Simulation summary

[r2SCAN meta-GGA] Sc₂Rh₅CuB₂ (P4/mbm, #127), iron at the copper position (FeCu), 1 of 4 replaced: density of states within about 0.4 eV of the Fermi level = 0.433 states/eV per atom, spin polarisation near the Fermi level = 0.12 %, net spin moment of the cell = 4.559 μB, largest spin moment on one atom = 3.421 μB
[DFT-LDA] Cs2SiH6 (Fm-3m), (110) surface, 11.8 Å film: ionization potential = 4.33 eV
[r2SCAN meta-GGA] Pt₂Ni₅(100) surface (C2/m, #12), thickness t = 4.0 Å: density of states within about 0.2 eV of the Fermi level = 0.865 states/eV per atom, spin polarisation near the Fermi level = -67.61 %, largest spin moment on one atom = 1.086 μB
[MVS] TiRuAgAl (I4̄m2, #119), neutral ruthenium on the silver site (RuAg), 36 atoms/cell: density of states within about 0.4 eV of the Fermi level = 0.533 states/eV per atom
[GGA-PBEsol] Fe2Ni7 (P-62m), neutral Ni vacancy (11-fold site), 27-atom cell: mean outward shift of the defect site's first shell of neighbours = -0.032 Å, largest shift of a host atom = 0.061 Å
[GGA-PBEsol] ScAl₃Se₄Te₂ (C2, #5): density = 4.776 g/cm³, mean distance to the nearest neighbour = 2.571 Å, lattice constant a = 6.448 Å, lattice constant b = 12.28 Å, lattice constant c = 6.431 Å, β of the conventional cell = 107.9 °
[PBEsol+DMFT] Ca₃Cu₂O₄Br₂ (I4/mmm, #139): calculated band gap = 0.00 eV
[r²SCAN+D4] BaCdOPo (P63mc), (11-20) surface, 6.7 Å film: ionization potential = 4.74 eV
[HSEsol] TbAgTe₂ (P4̄2₁m, #113) (remark: not the ground state): largest spin moment on one atom = 6.023 μB
[r2SCAN meta-GGA] Zr₂CoGa₃, slab model of the (101̄0) surface, ~9 Å thick, indexed on the ordered crystal's axes: density of states within about 0.2 eV of the Fermi level = 0.840 states/eV per atom
[GGA-PBEsol] Mg₂Ga₁₀B₃N₃P₁₂ (Cm, #8), well-separated dopants (remark: doubtful: the cells may differ in a second way, such as a distortion that only some of them made, so their differences needn't come from the stated change): interaction energy of the pair (negative for attraction) = 1.734 eV
[SCAN+rVV10] LaIrGa3 (I4mm), (100) surface, 4.3 Å film (remark: doubtful): density of states within about 0.2 eV of the Fermi level = 0.855 states/eV per atom
[r2SCAN meta-GGA] Zr₂TiVN₄ (R3m, #160), chromium at the vanadium position (Cr_V), 1 of 4 replaced (remark: doubtful: the cells may be in different spin or electronic states, so their differences needn't come from the stated change): lattice constant a = 3.138 Å, lattice constant c = 30.12 Å, mean distance from the doped site to its 6 nearest neighbours = 2.122 Å, change in volume per atom = 1.399 %
[SCAN+rVV10] La3Pt2In3 (P-62m), Gd substituting for La, 1 in 9: density of states within about 0.4 eV of the Fermi level = 0.576 states/eV per atom, spin polarisation near the Fermi level = -0.93 %, net spin moment of the cell = 7.28 μB, largest spin moment on one atom = 6.943 μB
[r²SCAN+rVV10] Ba₂Hf₂ZrO₈ (C2/m, #12): calculated band gap = 4.57 eV
[DD-r²SCANH] ZnSiO₃ (Ibam, #72), manganese at the zinc position (MnZn), 1 of 8 replaced: calculated widest gap near the Fermi level = 6.817 eV, calculated gap between filled and empty levels = 6.817 eV, net spin moment of the cell = 5 μB, largest spin moment on one atom = 4.338 μB